Within DFT-LDA, ordered Ba0.75Ca0.25S (space group P4/mmm, tetragonal) (in the Ba3CaSe4 lattice) is found to have a theoretical direct band gap of 2.004 eV. CuBC4N4 (space group P-43m) (-2.4% biaxial strain in the (001) plane, other dimensions held) was studied in HISS, where its theoretical electronic band gap equals 5.52 eV. Within HSE06 hybrid DFT, Ag2CuAl3 (space group Cmmm, orthorhombic) (in the Ru2CuAl3 lattice) is found to have a theoretical electronic band gap of 0.00 eV. ordered BeTe0.5Se0.5 (space group Cmmm, orthorhombic) was studied in HSE06 hybrid DFT (remark: doubtful: it includes the strain energy of another functional's geometry), where its enthalpy of mixing ΔH_mix from the P42/mnm end members BeSe and BeTe equals 22.68 meV atom⁻¹. Within HSE06 hybrid DFT, wurtzite MgTe ((0001) biaxial strain, ε = -1.5%) is found to have a theoretical direct band gap of 3.320 eV, an energy relative to the unstrained structure of 3.177 meV atom⁻¹ and a ⟨σ_∥⟩ (tension positive) of -1.008 GPa. As measured, unstrained MgTe (β, wurtzite, P63mc) has a band gap of 3.49 eV (direct). Within GGA-PBEsol, V5Ni (space group P2/m, monoclinic) ((001) biaxial strain, ε = +1%) (remark: doubtful: it relaxed to a cell whose proportions differ from the given one's by over 8%) is found to have a softest optical mode frequency at q = 0 (negative if unstable) of 142.2 1/cm. ordered ZnSe0.5Te0.5 (space group P-4m2, tetragonal) (uniaxial strain ε = +0.5% along [001]) was studied in DFT-LDA, where its energy relative to the unstrained structure equals 0.048 meV atom⁻¹ and its σ (uniaxial, tension positive) equals 0.244 GPa. Cl3F (space group Cmc21, orthorhombic) (external pressure of 8 GPa) was studied in DFT-LDA, where its atomic volume equals 16.0 Å3/atom. Pt3AuAl8 (space group Pm-3m, cubic) was studied in rev-vdW-DF2, where its near-Fermi-level density of states (DOS, window half-width ≈ 0.4 eV) equals 0.373 states/eV per atom. Within HSE06 hybrid DFT, Ba2PdPtTe2 (space group Pc, monoclinic) is found to have a theoretical electronic band gap of 0.66 eV. Within MACE-MPA-0 (machine-learned potential), LaScS2 (space group P4/mmm, tetragonal) is found to have an elastic stiffness c44 of 24.16 GPa, a Voigt-Reuss-Hill Poisson ratio ν_VRH of 0.288, an aggregate compressional wave velocity V_P of 5.425 km/s, a transverse acoustic velocity v_T in polycrystalline form of 2.962 km/s and a θ_D from the mean sound velocity of 349.3 K. Within rVV10, MgSnO3 (space group P21/m, monoclinic) ((001) biaxial strain, ε = +3%) is found to have a softest optical mode frequency at q = 0 (negative if unstable) of 87.74 1/cm.